Calculated properties

- monoclinic Y2AlCo2Ir (#12): LDA (remark: doubtful: it includes the strain energy of another functional's geometry) energy relative to the composition-weighted average of Y2AlCo3 and Y2AlIr3 in their R-3m forms -21.73 meV atom⁻¹
- Fr2GeP2 (Ibam): PBEsol G_H 7.99 GPa, polycrystalline Young's modulus (Hill) 21.00 GPa, Voigt-Reuss-Hill Poisson ratio ν_VRH 0.313
- hexagonal EuHg3(0001) surface (#194), 7.6 Å film: HSE06 (remark: not the ground state; doubtful: it includes the strain energy of another functional's geometry) E_surf 0.4 J/m²
- hexagonal HfNi6Ge6(10-11) surface (#191), 3.8 Å film: HSE06 theoretical energy gap 0.0 eV
- orthorhombic CuHg2InS4 (#31), Ni_{Cu} defect, 1 in 4: r2SCAN substitution energy 0.4 eV
- HgNO3I (Pnma): HSE06+D3 theoretical energy gap 3.6 eV
- rhombohedral Cr2TaNbC4 (#166): SevenNet-0 (machine-learned potential) minimum optical phonon frequency ω_min at the Γ point (imaginary modes negative) 61.26 1/cm
- Mg3Cd2Zn3O8 (Cm), neutral Zn vacancy (site 2 of 3), 32-atom cell: PBEsol (remark: doubtful: the moment doesn't fit the electron count, so bands are partly filled on this k-mesh) M_tot per cell 1.847 Bohr magnetons, maximum spin magnetic moment on a single atom 0.293 Bohr magnetons
- Fe5As (Cmmm): r2SCAN (remark: doubtful: it relaxed to a cell whose proportions differ from the given one's by over 8%) atomic volume 12 A^3/atom
- IrIn5 (I4/mcm): SCAN density of states N(E) averaged over approximately E_F ± 0.4 eV 0.363 states/eV per atom
- As2Te3 (P-1), Bi substituting for Te (6-fold site), 1 in 21: HSE06+D3(BJ) theoretical energy gap between occupied and unoccupied states 0.000 eV
- MgHg4Se2S2Te (C2): PBEsol atomic volume 28 A^3/atom
- YbNi2Si2 (I4/mmm), Co substituting for Ni, 1 in 10: PBEsol (remark: doubtful: the average over energy may be far from the value at the Fermi level itself, and can even change the other way) density of states N(E) averaged over approximately E_F ± 0.4 eV 2.461 states/eV per atom
- Hf2Fe3Al (P63/mmc), Mo substituting for Hf, 1 in 12: r2SCAN density of states N(E) averaged over approximately E_F ± 0.4 eV 0.631 states/eV per atom, spin polarization P close to the Fermi level -3.32 %, M_tot per cell 25.64 Bohr magnetons, maximum spin magnetic moment on a single atom 2.137 Bohr magnetons
- cubic ScCoCuIn (#216): PBEsol (remark: doubtful) maximum spin magnetic moment on a single atom 0.194 Bohr magnetons
- orthorhombic trinickel phosphide(001) surface (#63), 13.1 Å film: PBEsol density of states N(E) averaged over approximately E_F ± 0.2 eV 0.604 states/eV per atom
- orthorhombic Co7CuAg2 (#38): PBEsol magnetic moment 1.1 μB per atom
- orthorhombic Ga3NPSb(100) surface (#44), 7.3 Å film: r2SCAN E_vac − E_F 4.5 eV
- tetragonal In4GaP4As(100) surface (#119), 6.2 Å film: r2SCAN valence band maximum below the vacuum level 5.2 eV
- monoclinic W2MoSe2S2Te2 (#8): HSE06+D3 S–neighbour distance averaged over the 3 closest atoms 2.402 Å, Se–neighbour distance averaged over the 3 closest atoms 2.522 Å
- orthorhombic YSc2CuAl3Ge2(010) surface (#38), 5.9 Å film: vdW-DF theoretical energy gap 0.0 eV
- MgMoF5 (C2/c), neutral Mg-on-Mo antisite, 28-atom cell: HSE06 (remark: not the ground state; doubtful) theoretical largest energy gap near the Fermi level 2.711 eV
- monoclinic ZrSe2I2 (#12), nanosheet, 4 layers: HSE06+D3 cleavage energy 0.2 J/m²
- monoclinic scandium(III) selenide (#15), Ti_{Sc} defect (site 1 of 2), 1 in 12: PBEsol (remark: doubtful) substitution energy 1.6 eV